Relaxed structures from a DFT study of C on Al's site next to Ca on Al's site in Al2O3 (R-3c)

They can include metastable forms, forms that only their symmetry keeps from distorting, and reference structures, such as a clean host or a free molecule. Many lattices were held, and may come from another functional. Learned potentials proposed many of the starting structures, and made any amorphous part.

A supercell with the defect (74 Al, 1 C, 1 Ca and 114 O atoms, charge -1, net moment 1 μB), relaxed in HSE06:
190
Lattice="4.7596 10.9917 -4.3321 7.1393 -9.6178 -4.3321 -11.8989 -1.374 -4.3321" pbc="T T T"
Al 0.004 0.021 -11.077
Al 0.02 -2.722 -10.598
Al -2.349 1.362 -10.623
Al 2.383 1.38 -10.585
O -0.916 -4.117 -9.761
O -3.263 -0.029 -9.778
O -0.722 1.262 -9.755
O 4.04 1.262 -9.753
O -3.046 2.854 -9.781
O -3.138 -5.378 -9.69
O -3.124 -2.853 -9.742
O 1.671 -2.841 -9.702
O -0.712 -1.26 -9.748
O 4.038 -1.259 -9.734
O 1.462 0.01 -9.728
O 6.216 0.003 -9.749
O 1.649 2.862 -9.742
O -0.911 4.129 -9.75
O -3.099 5.378 -9.746
Al -4.658 2.706 -8.999
Al -4.767 -5.499 -8.901
Al -0.012 -5.494 -8.889
Al -2.337 -1.406 -8.906
Al 2.393 -1.362 -8.892
Al 7.132 -1.37 -8.9
Al 0.012 2.749 -8.908
Al 4.757 2.752 -8.905
Al -2.383 6.874 -8.904
Al -4.628 -0.014 -8.481
Al -4.755 -8.233 -8.436
Al -2.394 -4.15 -8.414
Al 2.38 -4.108 -8.42
Al 0.023 -0.006 -8.431
Al 4.752 0.006 -8.431
Al 9.527 -0.012 -8.424
Al -2.352 4.133 -8.439
Al 2.389 4.121 -8.41
Al -4.777 8.245 -8.412
Ca -7.132 3.986 -8.087
O -3.849 -9.605 -7.578
O -6.404 -8.358 -7.597
O -1.68 -8.354 -7.556
O -4.044 -6.751 -7.566
O 0.737 -6.783 -7.617
O -6.219 -5.479 -7.575
O 3.287 -5.499 -7.6
O -4.046 -4.217 -7.562
O 0.736 -4.244 -7.586
O 5.462 -4.228 -7.585
O -1.639 -2.656 -7.584
O -6.413 -2.57 -7.588
O 3.113 -2.635 -7.572
O 7.807 -2.602 -7.567
O -3.802 -1.386 -7.585
O 0.928 -1.38 -7.571
O 5.66 -1.353 -7.562
O 10.43 -1.381 -7.575
O -1.612 -0.143 -7.584
O 3.109 -0.11 -7.572
O 7.86 -0.102 -7.581
O -3.868 1.46 -7.647
O 0.721 1.478 -7.59
O 5.491 1.478 -7.582
O 10.245 1.488 -7.59
O 3.296 2.711 -7.611
O -1.442 2.754 -7.589
O 8.067 2.753 -7.591
O -4.054 3.999 -7.607
O 0.729 4.012 -7.588
O 5.488 3.997 -7.591
O -1.649 5.613 -7.586
O 3.107 5.613 -7.59
O -3.804 6.893 -7.575
O 0.917 6.869 -7.581
O -1.644 8.144 -7.58
O -6.423 8.21 -7.592
O -1.461 -5.471 -7.528
O -6.296 5.837 -7.535
O -4.062 9.706 -7.531
O -6.192 0.01 -7.417
O -6.012 2.311 -7.448
Al -7.123 -6.869 -6.758
Al 2.363 -6.879 -6.757
C -6.335 1.195 -6.78
Al -2.304 1.34 -6.75
Al 7.139 1.383 -6.77
Al -2.385 9.641 -6.758
Al -2.386 -6.868 -6.731
Al 0.007 -2.761 -6.731
Al 4.752 -2.752 -6.736
Al -4.766 -2.732 -6.734
Al 9.454 -2.744 -6.71
Al 2.365 1.375 -6.727
Al 0.004 5.495 -6.732
Al -4.73 5.557 -6.726
Al 4.752 5.48 -6.648
Al 2.367 -9.617 -6.256
Al -4.751 -5.485 -6.254
Al -0.007 -5.506 -6.253
Al 4.75 -5.501 -6.255
Al -2.361 -1.394 -6.254
Al 2.366 -1.379 -6.259
Al 7.119 -1.364 -6.252
Al -9.461 2.685 -6.268
Al 4.745 2.746 -6.264
Al -4.617 2.801 -6.269
Al 0 2.759 -6.265
Al 7.14 6.85 -6.259
Al -2.367 6.89 -6.256
Al 2.39 6.863 -6.251
Al -7.185 -1.331 -6.182
O -5.616 1.293 -5.545
O 1.625 2.614 -5.459
O -5.494 4.219 -5.473
O 3.953 4.174 -5.505
O 6.314 5.419 -5.481
O 4.029 6.813 -5.481
O 4.022 -9.727 -5.425
O 1.65 -8.135 -5.422
O 6.4 -8.139 -5.425
O -0.922 -6.873 -5.413
O 3.826 -6.88 -5.434
O -3.111 -5.605 -5.408
O 1.649 -5.614 -5.427
O 6.382 -5.607 -5.397
O -5.497 -4.005 -5.416
O -0.717 -4.01 -5.409
O 4.026 -4.012 -5.419
O -8.064 -2.757 -5.412
O -3.301 -2.752 -5.414
O 1.463 -2.759 -5.416
O 6.199 -2.735 -5.4
O -10.252 -1.493 -5.424
O -5.484 -1.497 -5.407
O -0.715 -1.491 -5.415
O 4.013 -1.503 -5.415
O -3.093 0.095 -5.416
O 1.669 0.103 -5.406
O 6.402 0.125 -5.378
O -10.468 1.366 -5.405
O -0.912 1.364 -5.422
O 3.867 1.366 -5.393
O -3.067 2.634 -5.413
O 6.449 2.612 -5.43
O -0.757 4.24 -5.444
O -3.301 5.494 -5.426
O 1.422 5.5 -5.431
O -0.742 6.769 -5.409
O 1.642 8.357 -5.413
O 6.425 8.356 -5.422
O 3.832 9.62 -5.418
O -7.904 0.015 -5.264
O -7.913 2.714 -5.326
Al 4.757 -8.244 -4.592
Al -2.37 -4.129 -4.563
Al 2.38 -4.13 -4.57
Al -9.546 -0.012 -4.558
Al 0.024 -0.007 -4.568
Al 4.719 -0.046 -4.612
Al -2.365 4.13 -4.558
Al 2.325 4.103 -4.562
Al 4.764 8.22 -4.583
Al -4.728 -0.064 -4.535
Al -7.244 1.381 -4.203
Al 2.371 -6.865 -4.1
Al -4.757 -2.769 -4.088
Al 0.006 -2.767 -4.076
Al 4.761 -2.743 -4.084
Al -2.367 1.361 -4.093
Al -0.009 5.501 -4.081
Al 2.396 1.431 -4.05
O 3.139 -5.384 -3.283
O -1.662 -2.848 -3.271
O 0.741 -1.274 -3.25
O -6.203 0.018 -3.272
O -1.46 -0.012 -3.253
O 0.714 1.238 -3.25
O -4.04 1.259 -3.291
O 2.962 2.919 -3.298
O 0.769 4.093 -3.283
O 0.94 -4.138 -3.247
O 3.121 -2.852 -3.248
O -4.028 -1.276 -3.244
O 3.352 0.041 -3.237
O -1.68 2.848 -3.245
O 2.783 5.386 -3.203
Al -2.374 -1.384 -2.402
Al 2.389 -1.374 -2.397
Al -0.011 2.741 -2.415
Al -0.001 -0.005 -1.927
